First-principles data

According to DD-r2SCAN, Tc substituting for Zr (TcZr) in monoclinic zirconium dioxide (P2₁/c) (total spin moment of 2 μB in the -3 charge state and 1 μB in the -4 charge state, with a metastable structure in the -3 charge state) (remark: one charge is never the lowest (negative U)) has a mass-weighted displacement ΔQ between the charge states (-3/-4) of 7.98 amu^½ Å and a largest displacement of an atom between the charge states (-3/-4) of 0.93 Å.

At the r2SCAN level, the Pt-Se pair (PtSi–SeSi) in silicon (Si) (total magnetic moment 1 μB for q = +1 and 2 μB for q = 0) (remark: the spin is unsure) shows a mass-weighted displacement ΔQ between the charge states (+1/0) of 1.49 amu^½ Å and a largest displacement of an atom between the charge states (+1/0) of 0.09 Å.

According to HISS, Ag substituting for Si (AgSi) in low quartz (silicon dioxide) (total magnetic moment 1 μB for q = 0 and 0 μB for q = -1) has a mass-weighted displacement ΔQ between the charge states (0/-1) of 11.97 amu^½ Å and a largest displacement of an atom between the charge states (0/-1) of 0.82 Å.

According to HISS, Co on Sn's site in rutile SnO2 (P42/mnm) (net spin 2 μB at charge +1 and 1 μB at charge 0) (remark: the spin is unsure) has a mass-weighted displacement ΔQ between the charge states (+1/0) of 3.10 amu^½ Å and a largest displacement of an atom between the charge states (+1/0) of 0.17 Å.

According to DD-r2SCAN, a native Al interstitial (Alᵢ) in alpha-aluminum oxide (total magnetic moment 1 μB for q = +2 and 0 μB for q = +1) (remark: one charge is never the lowest (negative U)) has a mass-weighted displacement ΔQ between the charge states (+2/+1) of 1.88 amu^½ Å and a largest displacement of an atom between the charge states (+2/+1) of 0.22 Å.

According to r2SCAN, Hf substituting for Mg (HfMg) in magnesia (MgO) (total magnetic moment 1 μB for q = +1 and 2 μB for q = 0) has a mass-weighted displacement ΔQ between the charge states (+1/0) of 1.44 amu^½ Å and a largest displacement of an atom between the charge states (+1/0) of 0.11 Å.

According to HSE06, Ca on Ga's site next to a vacancy of Ga in beta-Ga2O3 (C2/m) (on the Ga site with 4 O neighbours at a mean 1.84 Å and the Ga site with 4 O neighbours at a mean 1.84 Å, net spin 3 μB at charge +3 and 4 μB at charge +2) (remark: it has rearranged away from the named sites; the same atoms are lower as another defect; the spin is unsure; one charge is never the lowest (negative U)) has a mass-weighted displacement ΔQ between the charge states (+3/+2) of 4.36 amu^½ Å and a largest displacement of an atom between the charge states (+3/+2) of 0.69 Å.

According to HSE06, interstitial H near the interface of SiO2 on Si0.75Ge0.25(110) strained to Si (9.4 Å into the Si0.75Ge0.25 from interface 2, bonded to 1 Ge + 1 Si at charge +1, bonded to 1 Si at charge -1) (remark: one site in one model; includes a wider rearrangement of the stack; its depth differs with its charge; this method missed its lab check; includes rebonding) has a mass-weighted displacement ΔQ between the charge states (+1/-1) of 23.9 amu^½ Å.

At the HSE06 level, extra O atom at an interstitial site near the amorphous HfO₂/amorphous In₃GaZn₂O₈ interface (4.3 Å into amorphous In₃GaZn₂O₈ from interface 2, bonded to 1 In + 2 O at charge +2 and to 3 In + 1 Zn at charge -2) (remark: one site in one model; the glass itself may hold the carrier; includes a wider rearrangement of the stack; not converged with the cell's size; this method missed its lab check; includes rebonding) shows a mass-weighted displacement ΔQ between the charge states (0/-2) of 22.3 amu^½ Å.

According to HISS, the vacancy-H pair (V_{Ge}–Hᵢ) in zinc-blende Si₀.₅Ge₀.₅ (F-43m) (ordered alloy, total magnetic moment 1 μB for q = 0 and 0 μB for q = -1) (remark: the same atoms are lower as another defect; the spin is unsure) has a mass-weighted displacement ΔQ between the charge states (0/-1) of 5.58 amu^½ Å and a largest displacement of an atom between the charge states (0/-1) of 0.50 Å.

According to HSE06, the W-F pair (W_{In}–Fᵢ) in IGZO (InGaZnO₄) (P2/m) (ordered cation arrangement, at the In site with 6 O nearest neighbours, mean distance 2.19 Å, net magnetization 0 μB in charge state +2 and 1 μB in charge state +1, metastable structure in charge state +1) has a mass-weighted displacement ΔQ between the charge states (+2/+1) of 2.77 amu^½ Å and a largest displacement of an atom between the charge states (+2/+1) of 0.15 Å.

At the HISS level, Rh substituting for Hf (RhHf) in ordered Hf₀.₅Zr₀.₅O₂ (Pc) (total magnetic moment 1 μB for q = 0 and 0 μB for q = -1) shows a mass-weighted displacement ΔQ between the charge states (0/-1) of 1.75 amu^½ Å and a largest displacement of an atom between the charge states (0/-1) of 0.18 Å.

At the HISS level, N substituting for O (NO) in hexagonal lanthana (total magnetic moment 2 μB for q = +3 and 1 μB for q = +2) (remark: one charge is never the lowest (negative U)) shows a mass-weighted displacement ΔQ between the charge states (+3/+2) of 4.37 amu^½ Å and a largest displacement of an atom between the charge states (+3/+2) of 0.37 Å.

According to r2SCAN, a vacancy of Zn in zinc-blende ZnS (F-43m) (net spin 0 μB at charge 0 and 1 μB at charge -1) (remark: the spin is unsure; one charge is never the lowest (negative U); less sure for a partly filled level) has a mass-weighted displacement ΔQ between the charge states (0/-1) of 10.22 amu^½ Å and a largest displacement of an atom between the charge states (0/-1) of 0.82 Å.

At the r2SCAN level, Au on Si's site in 3C-SiC (F-43m) (net spin 1 μB at charge +2 and 2 μB at charge +1) (remark: one charge would lose its carrier to a band) shows a mass-weighted displacement ΔQ between the charge states (+2/+1) of 0.55 amu^½ Å and a largest displacement of an atom between the charge states (+2/+1) of 0.04 Å.

At the DD-r2SCAN level, N substituting for O (NO) in c-indium(III) oxide (total magnetic moment 1 μB for q = +2 and 0 μB for q = +1) (remark: one charge is never the lowest (negative U)) shows a mass-weighted displacement ΔQ between the charge states (+2/+1) of 3.09 amu^½ Å and a largest displacement of an atom between the charge states (+2/+1) of 0.23 Å.

According to HSE06, V_O defect in the interface region of HfO₂ on GaAs(110) (in amorphous HfO₂, 4.2 Å from interface 1, where the upper (110) face of GaAs meets HfO₂, with 4 bonds to Hf) (remark: one site in one model; one charge is only metastable; the defect moves or rebonds away from this site; not converged with the cell's size; a lower structure may be missing; this method missed its lab check; includes rebonding) has a mass-weighted displacement ΔQ between the charge states (+2/+1) of 27.5 amu^½ Å.

According to HSE06, interstitial O near the interface of HfO2/SiO2 on Si(001) (0.6 Å into the Si from interface 1, the upper (001) face of Si against SiO2, bonded to 2 Si at charge 0, bonded to 2 Si at charge -2) (remark: one site in one model; one charge is only metastable; its rebonding leaves an atom further out short of a bond; the defect moves or rebonds away from this site; not converged with the cell's size; its depth differs with its charge; this method missed its lab check; includes rebonding) has a mass-weighted displacement ΔQ between the charge states (0/-2) of 14.5 amu^½ Å.

At the HSE06 level, F on O's site next to Lu on Hf's site in monoclinic HfO2 (P21/c) (on the O site with 3 Hf neighbours at a mean 2.08 Å, net spin 1 μB at charge +1 and 0 μB at charge 0) shows a mass-weighted displacement ΔQ between the charge states (+1/0) of 3.26 amu^½ Å and a largest displacement of an atom between the charge states (+1/0) of 0.17 Å.

According to HISS, B on Si's site next to Si on N's site in β-Si3N4 (P63/m) (on the N site with 3 Si neighbours at a mean 1.73 Å, net spin 1 μB at charge -1 and 0 μB at charge -2, in a metastable form at charge -2) (remark: one charge is never the lowest (negative U); the same atoms are lower as another defect) has a mass-weighted displacement ΔQ between the charge states (-1/-2) of 0.96 amu^½ Å and a largest displacement of an atom between the charge states (-1/-2) of 0.13 Å.

At the r2SCAN level, O on F's site in CaF2 (Fm-3m) (net spin 1 μB at charge 0 and 0 μB at charge -1) shows a mass-weighted displacement ΔQ between the charge states (0/-1) of 3.00 amu^½ Å and a largest displacement of an atom between the charge states (0/-1) of 0.23 Å.

According to DD-r2SCAN, P substituting for O (PO) in zinc(II) oxide (ZnO) (total spin moment of 0 μB in the +3 charge state and 1 μB in the +2 charge state, with a metastable structure in the +3 charge state) (remark: the same atoms are lower as another defect; it has rearranged away from the named sites; one charge is never the lowest (negative U)) has a mass-weighted displacement ΔQ between the charge states (+3/+2) of 17.59 amu^½ Å and a largest displacement of an atom between the charge states (+3/+2) of 1.76 Å.

According to HISS, S on C's site next to interstitial H in C (Fd-3m) (net spin 1 μB at charge 0 and 0 μB at charge -1) has a mass-weighted displacement ΔQ between the charge states (0/-1) of 0.81 amu^½ Å and a largest displacement of an atom between the charge states (0/-1) of 0.12 Å.

At the HSE06 level, H_i in the interfacial region of GeO₂ on Ge(110) (bonded to 2 Ge (charge +1) or 1 Ge (charge -1), 7.7 Å into Ge from interface 1) (remark: one site in one model; its depth differs with its charge; this method missed its lab check; includes rebonding) shows a mass-weighted displacement ΔQ between the charge states (+1/-1) of 9.1 amu^½ Å.

At the DD-r2SCAN level, Zn on Al's site next to a vacancy of Al in wurtzite AlN (P63mc) (net spin 2 μB at charge -2 and 1 μB at charge -3, in a metastable form at charge -3) (remark: the pair isn't bound at some charges) shows a mass-weighted displacement ΔQ between the charge states (-2/-3) of 1.14 amu^½ Å and a largest displacement of an atom between the charge states (-2/-3) of 0.12 Å.

At the HSE06 level, extra H atom at an interstitial site near the amorphous La₂O₃/amorphous HfO₂ interface (0.7 Å deep in the amorphous La₂O₃ measured from interface #1, number of bonds: 1 to O for charge +1 e, 1 to Hf and 2 to La for charge -1 e) (remark: one site in one model; not converged with the cell's size; its depth differs with its charge; this method missed its lab check; includes rebonding) shows a mass-weighted displacement ΔQ between the charge states (+1/-1) of 20.3 amu^½ Å.

At the DD-r2SCAN level, a vacancy of P in zinc-blende GaP (F-43m) (net spin 1 μB at charge +2 and 0 μB at charge +1) (remark: one charge is never the lowest (negative U)) shows a mass-weighted displacement ΔQ between the charge states (+2/+1) of 7.21 amu^½ Å and a largest displacement of an atom between the charge states (+2/+1) of 0.57 Å.

According to HSE06, Zn_i at the a-SiO₂/a-InGaZnO₄ interface (model no. 2) (distance to interface 1 = 0.7 Å, in a-SiO₂, CN(O) = 4 at q = +2, CN(O) = 4 at q = 0) (remark: one site in one model; one charge is only metastable; includes a wider rearrangement of the stack; this method missed its lab check; includes rebonding) has a mass-weighted displacement ΔQ between the charge states (+2/0) of 22.5 amu^½ Å.

At the HSE06 level, Y substituting for Zr (YZr) in zircon-type ZrSiO₄ (total magnetic moment 2 μB for q = +1 and 1 μB for q = 0) shows a mass-weighted displacement ΔQ between the charge states (+1/0) of 2.22 amu^½ Å and a largest displacement of an atom between the charge states (+1/0) of 0.21 Å.

At the HSE06+D3(BJ) level, the H interstitial near the amorphous HfO₂/monolayer MoS₂ interface (amorphous HfO₂ layer, 0.5 Å away from interface 2, bonded to 1 oxygen when the charge is +1 and to 1 sulfur when it is -1) (remark: one site in one model; one charge is only metastable; this method missed its lab check; includes rebonding) shows a mass-weighted displacement ΔQ between the charge states (+1/-1) of 8.0 amu^½ Å.

According to HSE06, Cu substituting for Ti (CuTi) in rutile (titania) (total magnetic moment 3 μB for q = 0 and 2 μB for q = -1) (remark: the same atoms are lower as another defect; depends on the cell's size) has a mass-weighted displacement ΔQ between the charge states (0/-1) of 3.34 amu^½ Å and a largest displacement of an atom between the charge states (0/-1) of 0.24 Å.

According to DD-r2SCAN, H at an interstitial site (Hᵢ) in cuprite (copper(I) oxide) (total spin moment of 0 μB in the +1 charge state and 1 μB in the 0 charge state, with a metastable structure in the 0 charge state) has a mass-weighted displacement ΔQ between the charge states (+1/0) of 13.22 amu^½ Å and a largest displacement of an atom between the charge states (+1/0) of 0.99 Å.